orthorhombic Li$_{3}$ClI$_{2}$ [Imm2]
functional: DFT-LDA
theoretical energy band gap: 3.89 eV

Ti2Cl3Br3 [Amm2], +3% biaxial strain in the (010) plane
functional: BEEF-vdW
strong-absorption edge at α = 10 × 10⁴ cm⁻¹: 1.118 eV
589 nm reflectivity: 13.16 %
refractive index at a wavelength of 589 nm: 2.105
imaginary part of the refractive index at 589 nm: 0.236
refractive index at a wavelength of 193 nm: 1.497
imaginary part of the refractive index at 193 nm: 0.924